DFT results

formula & space group & system & theory & defect's donor level by r2SCAN alone, below the conduction-band bottom [eV] & defect's acceptor level by r2SCAN alone, above the valence-band top [eV] & defect's deepest level by r2SCAN alone, from the nearer band edge [eV] \\
\hline
GaAlN$_2$ (gallium aluminum nitride) & No. 156 & O atom occupying a N lattice site & r²SCAN, between its own band edges & 0.04 & 3.39 & 0.04 \\